DFT results

According to r2SCAN meta-GGA, a neutral Fe-on-Co antisite in Fe6CoSi (P4/mmm) (32-atom cell, from the pure elements) has a ΔEf of 0.33 eV. At the DFT (PBEsol) level, a neutral Ni vacancy (next to 8 Mo and 4 W) in W3Mo3Ni2 (P4mm) (32-atom cell, from the pure elements) shows a ΔEf of 3.14 eV. According to HSE06 hybrid DFT, neutral Teᵢ in Ge₆SSe₄Te (P1, No. 1) (relative to the pure elements, supercell of 24 atoms) (remark: doubtful: it includes the strain energy of another functional's geometry) has a ΔEf of 2.86 eV. According to HSE06 hybrid DFT, neutral Cu_{Al} in CrCuAl₂ (P4/mmm, No. 123) (relative to the pure elements, supercell of 32 atoms) (remark: doubtful: it includes the strain energy of another functional's geometry) has a ΔEf of 0.66 eV.